DFT results

Within DFT-PBEsol, the (1 0 0) facet of tetragonal KRb4F5 (I4/mmm) (7.9 Å film) is found to have a specific surface energy of 0.34 J m⁻².

rhombohedral Al2In4P3As3 (R3) was studied in DFT (LDA), where its calculated band gap equals 0.40 eV.

Within DFT (LDA), the (0001) facet of rhombohedral Au2PdMg4 (R-3m) (21.9 Å film) is found to have a density of states within about 0.2 eV of the Fermi energy of 0.353 states/eV per atom.

Within DFT-r2SCAN, tetragonal TiMnLaGe2 (I-4m2) (remark: doubtful: it includes the strain energy of another functional's geometry) is found to have an E_f of -0.68 eV atom⁻¹.

Within DFT-HSE06, a neutral fluorine vacancy (V_F) (site 4 of 4) in orthorhombic GaF3 (Cmcm) (24-atom cell) is found to have an average outward movement of the atoms coordinating the defect site of -0.004 angstrom and a max. displacement of host atoms of 0.223 angstrom.

A neutral silicon vacancy (V_Si) (11-fold site) in monoclinic Pt3Zr2Si4 (P2_1/c) (36-atom cell, from the pure elements) was studied in DFT-r2SCAN (remark: doubtful: the cells may differ in a second way, such as a distortion that only some of them made, so their differences needn't come from the stated change), where its formation enthalpy equals 1.09 eV.

A cadmium dopant on a gold site (Cd_Au) (site 1 of 2) in monoclinic Au2Ba4AsP (P2/m) (1 in 8) was studied in DFT-HSE06, where its calculated max. energy gap near E_F equals 0.935 eV and its calculated E_gap (HOMO-LUMO) equals 0.000 eV.

Within DFT (LDA), the (1 1 0) facet of cubic IrNbTaTi (F-43m) (8.9 Å film) is found to have a density of states within about 0.2 eV of the Fermi energy of 1.117 states/eV per atom.

Within DFT-HSE06, Cu3Ga3S4O2 (P-1) is found to have a calculated band gap of 2.09 eV.

Within DFT-HSE06, a copper dopant on a palladium site (Cu_Pd) (4-fold site) in orthorhombic Pd3La2MgAs4 (C222) (1 in 9) is found to have a density of states within about 0.4 eV of the Fermi energy of 0.186 states/eV per atom.

HfTi6Sn4 (R-3m) was studied in PBEsol+DMFT, where its largest long-lived d-shell local moment in the paramagnetic state equals 0.333 Bohr magnetons, its largest instantaneous d-electron local moment equals 1.685 Bohr magnetons and its effective mass enhancement equals 1.331.

The (0 0 1) facet of monoclinic CuNbTe2 (P2_1/m) (6.9 Å film) was studied in DFT-r2SCAN, where its average nearest-neighbour interatomic distance equals 2.551 angstrom, its height difference between the highest and lowest nuclei in the film equals 5.050 angstrom and its smallest interatomic separation equals 2.490 angstrom.

tetragonal Nb3TaHf4N4 (I4mm) was studied in PBEsol+DMFT, where its largest long-lived d-shell local moment in the paramagnetic state equals 0.091 Bohr magnetons, its largest instantaneous d-electron local moment equals 1.704 Bohr magnetons and its effective mass enhancement equals 1.054.

Within HLE17, the (0 0 1) facet of orthorhombic Ag2BaGeS4 (I222) (8.0 Å film) is found to have a valence band maximum below the vacuum level of 6.77 eV.

Within r²SCAN+rVV10, a silicon dopant on a phosphorus site (Si_P) in monoclinic K2P2O5F2 (C2/c) (1 in 8) is found to have a net μ_spin per cell of 1 Bohr magnetons and a largest atomic spin magnetic moment of 0.436 Bohr magnetons.

Within r²SCAN+rVV10, a zinc dopant on an arsenic site (Zn_As) in orthorhombic CoSc2As (Amm2) (1 in 6) is found to have a substitutional energy of 2.60 eV.

Within DFT-PBEsol, a neutral iridium vacancy (V_Ir) in tetragonal CuIr2Ti (P4/mmm) (32-atom cell, from the pure elements) is found to have a formation enthalpy of 2.08 eV.

Within LDA (VWN), a (110) film of MgYPt2 (about 7 Å thick) (remark: doubtful) is found to have a density of states within about 0.2 eV of the Fermi energy of 0.302 states/eV per atom.

A niobium dopant on a silicon site (Nb_Si) in epsilon-FeSi-type NiSi (1 in 16) was studied in DFT-r2SCAN, where its density of states within about 0.4 eV of the Fermi energy equals 0.394 states/eV per atom.

Within PET-MAD-S 1.6 (machine-learned potential), a neutral palladium vacancy (V_Pd) (site 3 of 4) in tetragonal Pd9PtNb2 (P4/mmm) (24-atom cell, from the pure elements) is found to have a formation enthalpy of 2.07 eV.

A neutral Sb vacancy in CaSb (P63/mmc) (32-atom cell) was studied in DFT-HSE06, where its calculated E_gap (HOMO-LUMO) equals 0.000 eV.

Within DFT-PBEsol, NbVSb4 (Cm) is found to have a lowest optical phonon frequency at Γ (imaginary shown as negative) of 90.89 cm^-1.

Within DFT-r2SCAN, a silver dopant on a nickel site (Ag_Ni) in cubic SnNi6Y12 (Im-3) (1 in 12) is found to have a density of states within about 0.4 eV of the Fermi energy of 0.792 states/eV per atom.

A silicon dopant on a carbon site (Si_C) in trigonal Au2V4CN (P-3m1) (1 in 4) was studied in DFT-HSE06, where its density of states within about 0.4 eV of the Fermi energy equals 0.523 states/eV per atom.